Compound & Space group & System & Method & Remark & Total magnetic moment per atom [μ_B/atom] \\
\hline
rhombohedral TiPS$_3$ & R-3, #148 & ultrathin sheet, 2L & DFT (r2SCAN) & doubtful & 0.20 \\
YNi & - & film with its surfaces parallel to the (001) planes, about 11 Å thick, with chromium in place of the outermost nickel & PW91 & - & 0.53 \\